Calculated properties

rev-vdW-DF2 gives CH2C(CH)CH2 on the (10-11) surface of ruthenium (remark: this method missed its lab check) an energy of formation from CH4(g) and H2(g) of 2.56 eV.